Computed values

Compound  Case  Theory  Kinetic energy of the SiCl along the normal (at 9.31 fs) [eV]  Kinetic energy of the SiCl along the normal (at 19.17 fs) [eV]  Kinetic energy of the SiCl along the normal (at 31.51 fs) [eV]  Kinetic energy of the SiCl along the normal (at 43.43 fs) [eV]  Kinetic energy of the SiCl along the normal (at 61 fs) [eV]  Kinetic energy of the SiCl along the normal (at 83 fs) [eV]
H-terminated Si(110) (one H per surface Si) after addition of 0.8 HCl per nm²  recoil ejection of SiCl from the surface, 10.49 eV center-of-mass recoil of SiCl along the outward normal, with its Si atom 2.59 Å below the highest atom and 3 Si-Si bonds to the substrate, cell area 1.25 nm², T = 0 K, one trajectory  r2SCAN molecular dynamics  9.59  7.77  5.52  3.76  2.19  1.08